Within PBEsol on HSE06 geometries, the Cr_i-Zn_Si complex in diamond cubic elemental silicon in Fd-3m, No. 227 (charge 0, spin 2, about Cs symmetry, nucleus: Cr with 1 Zn at 2.45 Å and 9 Si at 2.54 to 2.84 Å, part of the defect and with the most spin) (remark: transition-metal guests' couplings missed their lab check; the orbital term is left out, and may be large) is found to have an A_iso(⁵³Cr) of 11.5 MHz and a ⁵³Cr dipolar hyperfine coupling A_dip (A∥ = A_iso + 2A_dip) of -2.10 MHz.

The point defect Cr_Hf in ordered Hf0.5Zr0.5O2 in Pc, No. 7 (polar orthorhombic phase, Hf and Zr in alternate (001) planes, charge -1, spin 3/2, about C1 symmetry, nucleus: Cr with 6 O at 1.94 to 2.21 Å, part of the defect and with the most spin) was studied in DFT-HSE06 (remark: transition-metal guests' couplings missed their lab check; the orbital term is left out, and may be large), where its A_iso(⁵³Cr) equals 31.3 MHz and its ⁵³Cr dipolar hyperfine coupling A_dip (A∥ = A_iso + 2A_dip) equals 1.61 MHz.